Computed values

Calculations on reacted F2 (split into 2 × F (on Si)) on Si(100)-(2×1) slab with one NH2 at the same end of every dimer in a row and one H at the opposite end (at a coverage of 0.85/nm²) with r2SCAN on r2SCAN+rVV10 geometries (remark: other products may be lower) yield an adsorbate-induced VL shift vs. the surface before adsorption of 0.10 eV.

With r2SCAN on r2SCAN+rVV10 geometries, we obtain for intact adsorbed HfCp(NMe2)3 on α-cristobalite SiO2(101) with 4.9 single silanols per nm² (coverage 0.61 per nm²) an adsorbate-induced VL shift vs. the surface before adsorption of -0.96 eV.

Calculations on reacted acetic acid (split into C2H3O2 (on Hf) and H (on O)) on hydroxylated m-HfO2(-111) with terminal and bridging OH coverages of 2.3 and 2.3 nm⁻² (at a coverage of 0.76/nm²) with r2SCAN on r2SCAN+rVV10 geometries (remark: other products may be lower) yield an adsorbate-induced VL shift vs. the surface before adsorption of -0.58 eV.

Calculations on the adsorbed product of the step O-H* + SiCl4 → O-SiCl3* + HCl on α-Al2O3 (0001) (hydroxylated, bridging OH: 15.3 nm⁻²) (at a coverage of 0.73/nm²) with r2SCAN on r2SCAN+rVV10 geometries (remark: the product may have lower forms) yield an adsorbate-induced VL shift vs. the surface before adsorption of 0.67 eV.

With r2SCAN on r2SCAN+rVV10 geometries, we obtain for intact adsorbed HfBr4 on β-Si3N4(0001) slab terminated by 6.0 NH2 and 6.0 NH per square nanometer of surface (at a coverage of 0.67/nm²) an adsorbate-induced VL shift vs. the surface before adsorption of 1.43 eV.